DFT results

formula & space group & system & functional & result \\
\hline
Ti$_{2}$S$_{2}$TeSe & Pm & - & r2SCAN & computed band gap 0.0 eV \\
Y2In & P63/mmc & (11-20) surface, 8.0 Å film & vdW-DF-C09 & density of states within about 0.2 eV of the Fermi level 1.300 states/eV per atom \\